Relaxed structures from a DFT study of interstitial O near the interface of amorphous HfO2 on monolayer WS2

They can include metastable forms and reference structures, such as a clean host or a free molecule. Learned potentials proposed many of the starting structures, and made any amorphous part.

A periodic cell (H16Hf92O193S64W32), relaxed in HSE06+D3(BJ):
397
Lattice="12.6809 10.9819 0 -12.6808 10.9819 0 0 0 19.6542" pbc="T T T"
S 1.218 1.695 1.429
S -3.616 4.459 1.41
S -0.364 4.46 1.395
S -5.191 7.194 1.442
S -1.992 7.181 1.42
S 1.197 7.195 1.432
S 9.092 9.902 1.407
S -0.396 9.955 1.432
S 7.458 12.689 1.394
S 10.702 12.685 1.421
S -0.386 20.885 1.404
S 2.784 4.439 1.472
S 4.348 7.191 1.475
S 7.515 7.154 1.466
S -9.908 9.936 1.464
S 2.77 9.949 1.453
S 5.915 9.937 1.468
S -6.763 9.954 1.487
S -3.584 9.967 1.461
S -8.325 12.681 1.476
S -5.166 12.684 1.493
S -1.989 12.697 1.518
S 1.17 12.685 1.49
S 4.315 12.688 1.462
S -6.737 15.401 1.495
S -3.566 15.394 1.525
S -0.413 15.402 1.512
S 2.741 15.42 1.508
S 5.899 15.42 1.461
S -1.99 18.122 1.468
S 1.18 18.147 1.476
S 4.324 18.177 1.486
W -1.993 3.595 2.921
W 9.041 11.747 2.905
W -0.364 0.753 2.951
W 1.178 3.521 2.99
W -6.758 6.273 3.01
W -3.594 6.274 2.971
W -0.395 6.272 2.969
W 2.765 6.274 3.008
W 5.927 6.267 3.026
W -8.336 9.021 3.031
W -5.176 9.013 2.997
W -1.979 9.01 2.966
W 1.182 9.016 2.985
W 4.342 9.02 3.014
W 7.509 9.005 2.985
W -0.403 11.749 3.034
W -9.918 11.772 3.018
W -6.753 11.765 3.042
W -3.587 11.764 3.037
W 2.754 11.764 3.029
W 5.915 11.772 2.996
W -8.331 14.503 3.034
W 4.341 14.502 3.03
W 7.507 14.507 2.972
W -3.586 17.245 3.037
W -0.402 17.246 3.04
W 2.762 17.253 3.044
W -1.984 19.993 2.962
W 1.176 19.992 2.999
W -5.166 14.501 3.059
W -1.987 14.506 3.088
W 1.173 14.498 3.066
S 10.643 12.701 4.289
S 1.153 1.694 4.543
S -3.576 4.445 4.514
S -0.417 4.447 4.521
S -5.161 7.184 4.546
S -1.996 7.178 4.51
S 1.175 7.186 4.539
S -3.57 9.887 4.514
S -0.401 9.889 4.53
S 9.103 9.94 4.479
S 7.52 12.674 4.517
S -0.415 20.91 4.516
S 2.75 4.442 4.562
S 4.341 7.192 4.568
S 7.507 7.203 4.569
S -9.931 9.937 4.567
S -6.742 9.922 4.582
S 2.753 9.922 4.564
S 5.938 9.937 4.554
S -2.001 12.637 4.609
S -8.343 12.676 4.586
S -5.173 12.665 4.605
S 1.171 12.651 4.59
S 4.349 12.67 4.576
S -6.761 15.432 4.591
S -3.589 15.433 4.619
S -0.396 15.437 4.622
S 2.779 15.421 4.601
S 5.948 15.422 4.553
S -2.001 18.194 4.554
S 1.183 18.182 4.581
S 4.358 18.173 4.583
O 10.442 12.781 5.766
H -3.793 10.1 6.711
H 9.043 10.12 6.75
H -1.378 7.257 7.05
H -1.431 18.283 7.063
H -3.572 3.226 7.228
O -10.181 12.79 7.169
O 2.439 12.857 7.204
H -3.668 14.328 7.188
O -0.779 10.549 7.328
O -0.614 13.46 7.333
O -0.498 7.357 7.422
O 12.077 10.623 7.428
O -3.54 10.731 7.385
O -0.539 18.361 7.41
O 9.308 10.669 7.487
H -6.296 16.332 7.464
H 6.354 16.352 7.461
O -5.919 6.24 7.581
O 6.747 6.242 7.586
O 3.666 6.616 7.582
O -8.241 9.538 7.629
Hf -1.942 12.078 7.575
O 1.592 15.626 7.636
O 3.656 17.491 7.606
O 1.706 4.618 7.703
Hf 10.871 12.12 7.716
O -0.464 2.502 7.827
O -7.299 14.814 7.778
O 5.367 14.772 7.774
O -10.721 9.559 7.932
O 4.307 9.712 7.88
O -3.736 13.736 7.948
O 1.909 9.664 8.034
Hf -9.495 11.214 8.12
O -7.459 11.972 8.131
O 9.009 13.733 8.062
Hf 3.623 15.614 8.232
Hf 3.703 4.768 8.283
O 5.166 11.995 8.293
Hf 1.056 13.716 8.332
O -1.624 4.918 8.412
Hf 3.095 11.403 8.357
O -1.616 15.847 8.43
Hf 1.34 2.699 8.499
O 7.57 8.928 8.523
O -5.188 8.954 8.531
Hf -0.034 9.158 8.466
Hf 0.02 20.115 8.482
Hf 0.167 5.669 8.626
Hf 0.138 16.699 8.601
Hf -9.33 8.089 8.68
Hf 3.269 8.136 8.707
Hf -6.091 13.482 8.68
Hf 6.597 13.502 8.714
Hf 5.98 10.149 8.894
Hf -6.799 10.172 8.955
O 1.33 7.382 9.118
O 1.339 18.36 9.102
Hf -5.488 7.03 9.287
Hf 7.217 7.003 9.294
O -5.218 11.611 9.303
O 7.493 11.597 9.299
O 1.032 12.01 9.337
O -3.583 6.35 9.444
O -1.999 8.789 9.418
Hf -3.632 10.012 9.439
Hf 9.122 9.985 9.479
O -2.233 11.65 9.465
O -11.085 11.921 9.501
O 3.01 14.047 9.523
O -3.564 17.323 9.462
O -1.955 19.731 9.459
O 3.151 3.209 9.597
Hf -3.07 4.348 9.636
O 5.302 8.001 9.626
O 10.509 11.581 9.601
O -5.21 15.294 9.598
O 7.48 15.269 9.606
O -7.413 7.919 9.655
Hf -3.085 15.3 9.664
O -8.808 10.505 9.924
O 0.745 15.136 10.036
O 0.755 4.152 10.086
O 3.639 5.611 10.147
O 3.647 16.43 10.098
O -0.501 6.449 10.445
O 0.46 9.574 10.412
O 3.15 11.073 10.359
O 0.524 20.567 10.416
O -0.505 17.423 10.452
O -6.732 13.436 10.552
O 5.927 13.464 10.572
O -1.532 14.115 10.611
O -1.568 3.148 10.666
O 5.785 10.494 10.823
Hf -2.476 7.298 10.938
O 3.074 8.227 10.853
O -4.214 8.472 10.854
O 8.46 8.468 10.892
O 3.074 19.037 10.873
O -6.508 10.26 10.979
Hf -2.46 18.259 10.977
O -6.133 6.144 11.108
O 6.52 6.172 11.109
O -4.107 13.59 11.063
O 8.526 13.563 11.109
Hf 0.907 7.787 11.236
Hf 1.144 11.397 11.225
Hf 0.942 18.731 11.214
O -3.785 10.881 11.347
Hf -11.577 11.391 11.345
Hf 2.75 14.913 11.331
Hf 2.81 4.017 11.408
O -2.441 5.296 11.427
Hf 4.638 6.873 11.384
O 8.83 10.869 11.385
Hf -2.371 12.494 11.351
Hf 10.257 12.519 11.396
O -2.434 16.246 11.436
Hf 4.614 17.676 11.393
Hf -5.574 11.998 11.508
Hf 7.054 11.988 11.495
Hf -5.865 15.091 11.576
Hf 6.837 15.09 11.585
Hf -0.516 4.64 11.701
Hf -0.506 15.597 11.674
Hf -8.446 9.958 11.788
Hf 4.024 10.11 11.891
O 1.474 5.538 12.006
O 1.485 16.496 11.974
O 1.791 2.245 12.111
O -1.041 8.154 12.144
O 1.743 13.214 12.101
O 4.828 4.34 12.23
O -0.656 11.67 12.235
O 4.827 15.374 12.209
O -1.025 19.144 12.151
O -0.659 0.703 12.261
O -10.407 10.27 12.442
O -7.383 8.39 12.512
O 5.252 8.541 12.521
O 2.091 10.226 12.565
Hf -4.464 9.265 12.754
Hf 8.272 9.262 12.802
O -7.908 11.512 12.866
O -3.435 7.367 13.016
O -3.395 18.346 13.035
O -4.499 4.64 13.086
O 1.498 7.88 13.109
O 4.587 11.558 13.05
O -5.849 13.438 13.076
O 6.812 13.401 13.098
O -4.513 15.647 13.066
O 1.521 18.883 13.08
O 3.757 6.538 13.247
O 7.152 10.846 13.26
O -5.373 10.926 13.345
O -2.865 12.665 13.329
O 3.739 17.476 13.279
O -0.365 3.555 13.411
O 9.81 12.638 13.379
O -0.367 14.539 13.399
O -2.739 9.77 13.524
O 2.742 4.033 13.649
O 9.974 9.782 13.56
O 2.743 14.976 13.623
O -0.494 6.122 13.73
O -0.471 17.104 13.702
Hf 1.77 17.032 14.035
Hf 1.765 6.068 14.055
Hf -1.656 7.929 14.062
Hf -1.6 18.898 14.081
Hf 1.329 2.585 14.165
O -6.656 5.901 14.244
O 6.021 5.947 14.236
Hf -1.537 11.294 14.167
Hf 11.174 11.298 14.212
Hf 1.325 13.538 14.164
Hf -4.146 13.99 14.301
Hf 8.532 13.979 14.329
Hf 4.608 4.484 14.425
Hf -4.618 6.261 14.432
Hf -7.636 7.695 14.393
Hf 5.047 7.756 14.383
O -5.498 8.289 14.434
O 7.203 8.296 14.442
Hf 1.596 9.43 14.445
Hf 4.588 15.437 14.416
Hf -4.615 17.248 14.432
Hf 1.662 20.42 14.396
Hf -6.778 11.864 14.451
Hf 5.887 11.855 14.488
O -0.387 20.545 14.548
O -0.443 9.557 14.568
O -10.959 11.508 14.649
O 1.719 11.5 14.722
O -9.077 9.089 14.855
O 3.553 9.068 14.891
O -7.927 13.477 15.094
O 4.767 13.483 15.139
O -2.67 6.192 15.176
Hf -1.11 15.742 15.209
O -2.665 17.151 15.174
Hf -1.12 4.775 15.251
O 0.943 15.506 15.348
O -0.229 1.716 15.38
O 0.933 4.53 15.368
O -0.24 12.714 15.368
O 1.405 18.504 15.41
O -2.486 3.255 15.501
O 3.394 5.744 15.535
O 1.34 7.512 15.45
O -2.491 14.242 15.482
O -4.836 15.509 15.549
O 3.399 16.697 15.546
O -4.83 4.52 15.564
O -5.176 12.789 15.565
O 7.519 12.753 15.58
O -6.967 10.298 15.697
O 5.705 10.256 15.698
O -2.506 11.505 15.848
O -2.748 8.713 15.93
O 9.985 8.701 15.933
O 10.179 11.491 15.872
O 2.268 2.571 16.119
O 2.274 13.56 16.134
O -7.427 7.784 16.406
O 5.237 7.769 16.413
O -0.662 17.504 16.448
O -0.693 6.471 16.547
O -4.834 6.929 16.52
O 7.856 6.931 16.522
Hf -5.592 8.897 16.598
Hf 7.067 8.881 16.626
O -11.005 9.657 16.642
O -7.385 15.457 16.611
O 1.645 9.653 16.701
Hf -11.381 11.682 16.724
O 5.295 15.453 16.654
Hf 1.292 11.689 16.755
Hf -8.764 9.492 16.873
Hf 3.887 9.483 16.894
Hf -1.444 2.051 17.074
Hf -1.454 13.056 17.053
Hf -8.429 13.436 17.086
Hf 4.243 13.44 17.117
Hf -2.473 18.077 17.143
O -0.839 4.028 17.217
Hf -2.501 7.121 17.155
O -4.604 10.515 17.222
O 8.081 10.488 17.233
O -0.846 15.049 17.187
Hf 1.239 3.954 17.327
Hf 0.833 7.694 17.32
O -9.325 11.5 17.3
O 3.348 11.497 17.329
Hf 1.235 14.949 17.317
Hf 0.858 18.687 17.279
Hf -5.483 5.057 17.36
Hf -2.419 10.181 17.402
Hf 10.275 10.151 17.417
O -0.612 11.107 17.446
O 12.087 11.077 17.444
Hf -5.478 16.041 17.352
Hf 3.802 5.953 17.482
Hf -4.934 12.536 17.522
Hf 7.751 12.518 17.543
Hf 3.805 16.927 17.494
O 3.059 7.882 17.846
O 3.071 18.873 17.824
O 1.649 5.881 17.918
O 5.804 12.53 17.93
O -6.878 12.552 17.93
O 1.641 16.88 17.903
O 0.58 2.171 18.033
O -1.053 8.462 17.971
O 0.556 13.187 18.034
O -1.025 19.41 17.983
O 3.263 3.954 18.074
O 3.249 14.947 18.1
O -3.498 5.64 18.234
O -7.013 9.412 18.17
O 5.647 9.414 18.18
O 9.754 12.236 18.235
O -2.936 12.26 18.215
O -4.86 14.415 18.178
O 7.821 14.402 18.177
O -3.499 16.627 18.248
O -3.684 8.51 18.322
O 9.03 8.484 18.321
H -3.107 4.844 18.597
O -7.015 6.1 18.555
O 5.662 6.063 18.553
H -6.817 10.271 18.559
H 5.837 10.284 18.55
H -3.134 15.828 18.634
H -6.855 6.943 18.988
H 5.821 6.869 19.049
H 8.921 8.265 19.245
H -3.823 8.334 19.252

A periodic cell (H16Hf92O193S64W32, charge -1, net moment 1 μB), relaxed in HSE06+D3(BJ):
397
Lattice="12.6809 10.9819 0 -12.6808 10.9819 0 0 0 19.6542" pbc="T T T"
S -1.773 1.539 1.524
S 1.396 1.535 1.507
S -3.356 4.253 1.526
S -0.184 4.262 1.511
S 2.98 4.276 1.538
S -4.965 7.007 1.501
S -1.774 6.997 1.481
S 1.406 7.015 1.504
S 4.553 7.042 1.545
S 7.724 7.022 1.511
S -9.693 9.775 1.511
S -6.546 9.774 1.519
S -3.36 9.784 1.495
S -0.168 9.772 1.472
S 2.997 9.782 1.517
S 6.145 9.785 1.546
S 9.319 9.79 1.518
S -8.127 12.521 1.516
S -4.963 12.516 1.499
S -1.77 12.522 1.519
S 1.404 12.517 1.52
S 4.559 12.521 1.541
S 7.721 12.515 1.525
S -3.353 15.242 1.522
S -0.182 15.246 1.523
S -6.539 15.256 1.52
S 6.139 15.251 1.536
S -1.772 17.984 1.495
S 1.404 17.993 1.518
S -0.176 20.752 1.482
S 2.98 15.257 1.558
S 4.545 18.015 1.552
W -3.367 6.103 3.044
W -0.185 6.101 3.047
W -4.955 8.846 3.038
W -1.758 8.842 3.01
W 1.401 8.849 3.043
W -3.373 11.602 3.044
W -1.761 19.828 3.029
W 1.397 19.833 3.049
W -0.187 0.608 3.053
W -1.765 3.361 3.08
W 1.393 3.356 3.078
W -6.538 6.108 3.077
W 2.98 6.108 3.079
W 6.146 6.108 3.07
W -8.117 8.863 3.082
W 4.564 8.862 3.088
W 7.731 8.851 3.065
W -9.711 11.605 3.065
W -6.538 11.599 3.063
W -0.188 11.583 3.051
W 2.973 11.601 3.084
W 6.145 11.605 3.093
W 9.319 11.609 3.069
W -8.116 14.343 3.077
W -4.952 14.341 3.059
W -1.771 14.343 3.081
W 1.39 14.336 3.092
W 4.565 14.343 3.099
W 7.731 14.343 3.076
W -3.368 17.085 3.051
W -0.187 17.084 3.063
W 2.977 17.092 3.097
S -3.349 9.739 4.545
S 1.374 1.519 4.608
S -3.357 4.288 4.619
S -0.183 4.291 4.623
S 2.984 4.275 4.633
S -8.11 7.035 4.639
S -4.94 7.031 4.604
S -1.782 7.025 4.572
S 1.39 7.025 4.609
S 4.569 7.023 4.63
S 7.737 7.021 4.613
S -0.186 9.74 4.573
S 9.338 9.75 4.577
S -9.713 9.775 4.615
S -6.517 9.768 4.618
S 2.963 9.763 4.625
S 6.158 9.766 4.641
S -8.121 12.508 4.62
S -4.954 12.51 4.609
S -1.794 12.485 4.607
S 1.366 12.492 4.615
S 4.556 12.511 4.648
S 7.738 12.518 4.636
S 10.911 12.5 4.621
S -6.526 15.261 4.617
S -3.369 15.261 4.617
S -0.194 15.267 4.631
S 6.157 15.269 4.633
S -1.788 18.005 4.583
S 1.387 18.014 4.624
S -0.185 20.733 4.582
S 2.98 15.258 4.651
H -3.731 10.083 6.707
H 9.405 10.296 6.716
H -1.333 7.25 7.005
H -1.443 18.275 7.038
O -10.143 12.82 7.143
H -2.965 3.378 7.218
O 2.396 12.847 7.217
H -3.66 14.332 7.171
O -0.309 2.574 7.27
O -0.797 10.549 7.321
O -0.473 7.371 7.415
O 12.062 10.591 7.351
O -3.556 10.749 7.373
O -0.631 13.478 7.351
H 6.317 16.323 7.447
O -0.553 18.358 7.389
O -8.174 9.506 7.53
O 9.406 10.891 7.468
H -6.314 16.35 7.474
O -5.927 6.196 7.566
O 6.708 6.267 7.596
O 3.63 6.612 7.551
Hf -1.948 12.086 7.573
O 1.558 15.637 7.616
O 3.641 17.532 7.604
O 1.692 4.608 7.705
O -7.299 14.809 7.76
O 5.274 14.793 7.755
O -10.709 9.572 7.855
O 4.264 9.685 7.867
Hf 11.101 12.214 7.896
O -3.743 13.741 7.931
O -3.188 2.811 7.968
O 1.872 9.628 8.018
Hf -9.418 11.211 7.984
O -7.429 11.969 8.09
Hf 3.562 15.669 8.224
Hf 3.681 4.752 8.25
Hf 3.005 11.357 8.345
O 5.041 11.978 8.301
O -1.587 4.952 8.386
Hf 1.039 13.73 8.353
O -1.639 15.872 8.41
Hf 0.032 20.118 8.413
Hf 1.282 2.655 8.46
O -5.167 8.95 8.496
O 7.537 8.983 8.463
Hf -0.067 9.16 8.47
Hf 0.197 5.683 8.62
Hf 0.119 16.716 8.595
Hf -9.325 8.149 8.669
Hf 3.257 8.101 8.715
Hf -6.074 13.501 8.657
Hf 6.395 13.471 8.743
Hf -6.781 10.164 8.905
Hf 5.927 10.15 8.874
O 1.32 7.387 9.145
O 1.341 18.379 9.074
Hf -5.496 7.046 9.237
O 7.412 11.656 9.244
Hf 7.202 7.059 9.284
O -5.212 11.619 9.29
O 1 12.004 9.338
O -3.602 6.349 9.413
O -2.02 8.793 9.407
Hf -3.64 10.027 9.434
Hf 9.081 10.053 9.419
O -3.586 17.347 9.428
O -2 19.783 9.408
O -2.239 11.658 9.466
O -10.685 11.89 9.503
O 2.966 14.079 9.525
O 7.519 15.113 9.537
O -0.056 1.36 9.552
O 3.119 3.258 9.572
Hf -3.056 4.361 9.57
O -7.401 7.891 9.633
O 5.282 8.017 9.622
O -5.213 15.29 9.579
O 10.328 11.647 9.659
Hf -3.096 15.33 9.651
O -8.763 10.331 9.784
O 0.7 15.164 10.022
O 0.726 4.168 10.079
O 3.598 5.659 10.101
O 3.615 16.448 10.104
O 0.501 20.593 10.344
O -0.531 6.465 10.441
O 0.438 9.581 10.417
O 3.113 11.054 10.351
O -0.516 17.469 10.431
O -6.753 13.447 10.519
O 5.819 13.471 10.611
O -1.564 14.144 10.616
O -1.655 3.176 10.672
O -4.237 8.481 10.844
O 8.422 8.486 10.847
O 5.759 10.482 10.809
Hf -2.502 7.305 10.931
O 3.061 8.224 10.879
O -6.543 10.279 10.939
Hf -2.485 18.312 10.928
O 3.069 19.038 10.863
O -6.124 6.094 11.031
O 6.513 6.183 11.079
O -4.135 13.595 11.059
Hf 0.879 7.792 11.244
Hf 1.121 11.401 11.233
Hf -11.693 11.478 11.232
O 8.431 13.539 11.229
Hf 0.926 18.789 11.174
O -3.805 10.89 11.341
Hf -2.398 12.515 11.346
Hf 2.742 14.931 11.338
Hf 2.737 4.043 11.363
O -2.481 5.315 11.414
Hf 4.619 6.838 11.395
O 8.734 10.871 11.377
Hf 10.191 12.54 11.447
O -2.453 16.294 11.406
Hf 4.626 17.671 11.372
Hf -5.606 12.002 11.481
Hf 6.973 11.992 11.543
Hf -5.892 15.1 11.548
Hf 6.845 15.075 11.57
Hf -0.562 4.659 11.689
Hf -8.51 9.951 11.716
Hf -0.53 15.638 11.673
Hf 3.998 10.086 11.873
O 1.43 5.571 11.997
O 1.463 16.489 11.971
O 1.717 2.287 12.077
O -1.079 8.166 12.141
O 1.722 13.223 12.097
O -1.057 19.181 12.127
O 4.79 4.415 12.18
O -0.682 11.682 12.233
O 4.822 15.41 12.203
O -0.729 0.723 12.309
O -10.481 10.303 12.347
O -7.407 8.412 12.477
O 5.244 8.53 12.511
O 2.077 10.24 12.575
Hf -4.489 9.278 12.744
Hf 8.227 9.272 12.776
O -7.953 11.505 12.815
O -3.47 7.378 13.018
O 4.604 11.546 13.017
O -5.9 13.453 13.05
O -4.546 15.655 13.042
O -3.437 18.363 13.004
O 1.492 18.893 13.045
O -4.536 4.651 13.096
O 1.461 7.898 13.119
O 6.73 13.424 13.143
O 3.722 6.554 13.264
O -5.411 10.94 13.32
O 7.132 10.859 13.299
O -2.895 12.675 13.322
O 3.716 17.497 13.257
O -0.424 3.577 13.404
O 9.746 12.627 13.433
O -0.4 14.548 13.384
O -2.772 9.784 13.526
O 9.93 9.785 13.547
O 2.704 4.044 13.62
O 2.734 14.978 13.618
O -0.532 6.14 13.737
O -0.512 17.11 13.659
Hf 1.753 17.051 14.013
Hf 1.279 2.598 14.137
Hf 1.726 6.08 14.054
Hf -1.69 7.941 14.063
Hf -1.639 18.908 14.052
O -6.687 5.934 14.234
O 5.987 5.962 14.217
Hf -1.565 11.307 14.162
Hf 11.131 11.291 14.227
Hf 1.296 13.554 14.156
Hf -4.187 13.996 14.28
Hf 8.482 13.985 14.345
Hf 1.626 20.455 14.328
Hf 4.565 4.505 14.401
Hf -4.653 6.277 14.438
Hf -7.669 7.729 14.365
Hf 5.027 7.777 14.385
O -5.529 8.309 14.429
O 7.173 8.305 14.443
Hf -6.836 11.871 14.404
Hf 4.575 15.447 14.41
Hf -4.648 17.259 14.408
Hf 1.569 9.444 14.452
Hf 5.844 11.862 14.511
O -0.422 20.54 14.546
O -0.47 9.572 14.562
O -10.996 11.531 14.615
O 1.691 11.515 14.725
O -9.124 9.112 14.814
O 3.527 9.08 14.897
O -7.969 13.491 15.059
O 4.716 13.484 15.145
O -2.703 17.163 15.145
O -2.706 6.203 15.186
Hf -1.145 15.754 15.179
Hf -1.161 4.782 15.254
O 0.911 15.523 15.324
O -0.269 1.726 15.377
O 0.893 4.536 15.354
O -0.273 12.729 15.359
O 1.383 18.526 15.372
O -2.531 3.27 15.516
O 3.348 5.735 15.535
O 1.31 7.522 15.455
O -5.222 12.791 15.533
O -2.529 14.256 15.462
O -4.871 15.518 15.523
O 3.369 16.703 15.527
O -4.872 4.538 15.572
O 7.473 12.762 15.605
O -7.012 10.303 15.657
O 5.671 10.255 15.717
O -2.539 11.519 15.84
O -2.757 8.72 15.928
O 9.926 8.72 15.934
O 10.136 11.501 15.894
O 2.232 2.584 16.095
O 2.234 13.575 16.133
O -7.481 7.797 16.389
O 5.21 7.768 16.418
O -0.702 17.537 16.395
O -4.874 6.949 16.525
O 7.829 6.932 16.511
O -0.726 6.476 16.558
Hf -5.649 8.912 16.59
Hf 7.045 8.884 16.638
O -11.041 9.676 16.605
O -7.414 15.463 16.584
O 5.264 15.467 16.64
O 1.617 9.666 16.705
Hf -11.419 11.697 16.701
Hf -8.818 9.508 16.841
Hf 1.26 11.706 16.756
Hf 3.86 9.492 16.905
Hf -1.491 13.072 17.04
Hf -1.48 2.058 17.083
Hf -8.461 13.448 17.055
Hf 4.207 13.462 17.122
Hf -2.512 18.089 17.124
O -0.865 4.033 17.215
Hf -2.532 7.131 17.165
O -4.638 10.517 17.197
O -0.884 15.073 17.161
Hf 0.82 18.712 17.235
Hf 1.211 3.958 17.316
Hf 0.804 7.699 17.323
O 8.04 10.499 17.26
O -9.36 11.515 17.268
O 3.317 11.513 17.331
Hf 1.195 14.97 17.3
Hf -5.503 16.041 17.334
Hf -5.512 5.068 17.373
Hf -2.448 10.191 17.397
Hf 10.238 10.162 17.43
O -0.644 11.121 17.438
O 12.056 11.084 17.439
Hf 3.775 5.955 17.476
Hf -4.967 12.538 17.489
Hf 3.767 16.951 17.472
Hf 7.719 12.529 17.567
O 3.031 7.885 17.847
O 3.025 18.894 17.806
O 1.621 5.884 17.913
O -6.91 12.556 17.899
O 5.768 12.562 17.944
O 1.596 16.905 17.866
O 0.558 2.176 18.026
O -1.08 8.473 17.976
O 0.512 13.209 18.027
O -1.065 19.416 17.965
O 3.236 3.957 18.057
O -7.077 9.466 18.143
O 3.206 14.976 18.087
O 5.615 9.406 18.198
O -2.97 12.266 18.202
O -4.882 14.412 18.15
O 7.796 14.417 18.189
O -3.528 16.631 18.235
O -3.545 5.668 18.266
O -3.709 8.53 18.323
O 8.986 8.484 18.323
O 9.727 12.246 18.255
O 5.638 6.03 18.549
H -6.894 10.346 18.495
H 5.814 10.261 18.593
H -3.159 15.844 18.641
O 5.624 17.063 18.552
H -3.171 4.884 18.674
H 5.791 6.801 19.099
H -6.903 6.871 19.076
H 8.87 8.27 19.249
H -3.832 8.364 19.258
